## AmCmV₂O₈ [I-4m2]
DFT (r2SCAN) results
ΔHf: -3.09 eV per atom